First-principles data

Crystal; Space group; Case; Method; Remark; Energy of formation [eV/atom]; measured
In3As2P; P3m1; -; PET-MAD-S 1.6+D3(BJ) (machine-learned potential); -; -0.36; -
Fe6 Pd1 Pt1; P4/mmm; -; vdW-DF-cx; doubtful: it includes the strain energy of another functional's geometry; 0.04; -
Al3 As4 In2 Sb1; R3m; -; PET-OMat-S+D3(BJ) (machine-learned potential); -; -0.21; -
Ba1 Ca1 O6 Sn2; Amm2; -; SevenNet-l3i5 (machine-learned potential); -; -2.13; -
Ag1 In1 O2; P4/mmm; -; SevenNet-l3i5 (machine-learned potential); -; -0.49; -
Hf2 Ni1 Pt1 Si2; P2_1/m; -; DFT (PBEsol); -; -1.07; -
W2TiReS8; P3m1; -; DFT (PBEsol); doubtful: it includes the strain energy of another functional's geometry; -0.92; -
Fe2 Pd1 Pt1; Pmm2; FM spin arrangement; DFT (PBEsol); -; -0.11; -
O6 Ru1 Sn1 Sr2; P4/mmm; -; DFT (PBEsol); doubtful: it includes the strain energy of another functional's geometry; -2.03; -
Ag3 Cu1 Pd2 Sn2; Pm; -; vdW-DF-cx; doubtful: it includes the strain energy of another functional's geometry; -0.19; -
Au1 In2; P-3m1; -; DFT (PBEsol); -; -0.14; Au1 In2 (Fm-3m): formation enthalpy -18 kcal/mol, or -0.26 eV/atom (298.15 K)
La1 Nb2 O8 Y1; C2; -; DFT (PBEsol); -; -3.27; -